Simulation summary

We ran r2SCAN + harmonic transition-state theory on a regular Zr-O bond near the interface of amorphous ZrO2 on amorphous SiO2 (2.1 Å into the amorphous ZrO2 from interface 1, total charge 0, reaction: Zr-O + H2 → Zr-H + H-O) (remark: one path at one site in one model; only H's modes are counted; no tunnelling; not checked against measurements) and found that its k<sub>H</sub>/k<sub>D</sub> for the forward reaction at 125 °C is 1.2, its k<sub>H</sub>/k<sub>D</sub> for the forward reaction at 400 °C is 1.6, its k<sub>r</sub>,H/k<sub>r</sub>,D at 125 °C is 3.2 and its k<sub>r</sub>,H/k<sub>r</sub>,D at 400 °C is 2.2.